Simulation summary

SiCl₂I₂/t-MoSi₂(112) (Si-terminated)
functional: rev-vdW-DF2
remark: an adsorbate has partly split
change in zero-point energy upon adsorption: -0.02 eV
net adsorbate charge (Bader partitioning of the electron density): -0.87 e
ΔΦ upon adsorption (1 adsorbate per 1.24 nm²): 0.80 eV
harmonic ν_max of the adsorbate: 448 cm⁻¹

(2×1)-reconstructed Si₀.₅Ge₀.₅(100) surface with each dimer atom capped by a single H, band of the bend of GeH bonded to three Si (mixed with the bend of GeH bonded to Ge and two Si; 2 modes per cell) at the reacting site before the step Si-H* + MoO2Cl2 → Si-MoO2Cl* + HCl, in-plane cell area of 1.2 nm²
functional: rev-vdW-DF2
remark: one random arrangement of the alloy
harmonic vibrational frequency (intensity-weighted average): 542 cm⁻¹

gaseous ZrFCl⁺, cation of: chlorofluorozirconium
functional: ωB97M-V//ωB97X-D3(BJ)
spin multiplicity of the ground state: 2

B₂H₆ adsorbed on the clean Cu(111) surface, molecular adsorbate, areal density 1.14 nm⁻²
functional: vdW-DF2
remark: the same calculation in r2SCAN+rVV10 missed its lab check
ΔE_ads (negative means binding): -0.20 eV

aqueous oxidation of the Si-Ge bond of SiH-Ge at a corner of a ten-atom cage cut from silicon and capped with H, as on a (111) face, with Si elsewhere (a cluster model of SiGe) by HO2⁻, explicit solvation by 3 extra waters, 1 molar etchant, oxidation in more than one elementary step
functional: ωB97M-V/C-PCM//B3LYP-D4
remark: this method missed its lab check; ωB97M-V's barriers for Ge and SiGe are far above those from measured etch rates
effective activation Gibbs energy at 25 °C (maximum rise above the lowest preceding minimum, reactants included): 51.9 kJ/mol
log10 of the pseudo-first-order Eyring rate constant per bond in s⁻¹ at 25 °C and 1 mol/L etchant: 3.7

NbRuB (niobium ruthenium boride) (space group Pmma, No. 51), r²SCAN geometry, b < c < a setting
functional: r²SCAN + spin-orbit coupling + Boltzmann transport with a constant mean free path
remark: the same calculation in r2SCAN missed its lab check; a component's sign depends on the scattering that is assumed; so anisotropic that a polycrystal's value can lie far from the mean
initial slope dρ_H/dB of the ordinary Hall resistivity for B ∥ a at 295 K (negative if electron-like): -0.437 ×10⁻¹⁰ m³/C
low-field Hall coefficient R0 for H ∥ b at T = 295 K: -10.7 ×10⁻¹⁰ m³/C
RH (ordinary, B → 0, B ∥ c, T = 295 K, negative if electron-like): -3.45 ×10⁻¹⁰ m³/C
direction-averaged ordinary low-field Hall coefficient RH at 295 K (negative for electrons): -4.86 ×10⁻¹⁰ m³/C

the aqueous cleavage of the Si-N bond of Si(NH2)2F-NHSiH3 (a cluster model of silicon nitride) by H3PO4, 1 further explicit water, etchant at 1 mol/L, associative path
functional: ωB97M-V/C-PCM//B3LYP-D4
remark: this method missed its lab check; in ωB97M-V/SMD it lies below a neighboring minimum, so is no barrier from that side
ΔG(isolated reactants → H-transfer TS4) at 25 °C: -67.8 kJ/mol
free energy of the fifth transition state (hydrogen transfer) with respect to the isolated reactants at 25 °C: -70.7 kJ/mol

cobalt disilicide (space group Fm3̄m, No. 225), substitutional Mg impurity at the Si site, Δμi ≤ 0 and vacancy E_f ≥ 0 as the only bounds on the rich limits, no limits from other compounds
functional: PBEsol on r²SCAN geometries
remark: not checked against measurements
solution energy of Mg under Co-rich conditions, relative to bulk Mg: 0.83 eV
solution energy of Mg under Si-rich conditions, relative to bulk Mg: 1.69 eV

polar orthorhombic (Pca21) ZrO2 with Ca on 3.12% of the cation sites and Ta on 6.25% of the cation sites, stress-free, one quasi-random Zr29Ta2CaO64 cell
functional: DFT (LDA)
remark: not checked against measurements
a lattice parameter: 5.212 Å
lattice parameter b: 5.011 Å
c lattice parameter: 5.030 Å

monoclinic zirconia, pair made of a H interstitial and a substitutional Nb impurity at the Zr site, charge state -1, C1 symmetry
functional: DFT (r2SCAN)
H–Nb bond length at the defect: 1.778 Å
total magnetic moment (spin contribution): 1 μ_B

MoO(OH) adsorbed on the Mo/N-terminated (001) surface of β-Mo₂N
functional: r²SCAN+rVV10//rev-vdW-DF2
remark: the same calculation in rev-vdW-DF2 missed its lab check
formation energy with Mo(s), H₂O(g) and H₂(g) as reference states: -2.12 eV

diffusion of the Al vacancy along the coincidence interface of Al3Sc(111) with N-terminated TiN(111), domain-matched at 1:4 surface unit cells, 0° twist, TiN carrying strains of -3.4% and -3.4%
functional: RPBE
remark: the same calculation in r2SCAN missed its lab check; an idealized interface
migration barrier Em, [101̄] direction: 1.16 eV
migration barrier Em, [1̄21̄] direction: 1.16 eV
excess migration barrier over bulk for the easiest direction: 0.25 eV
migration barrier in the easiest direction minus the bulk's, plus the segregation energy: -0.21 eV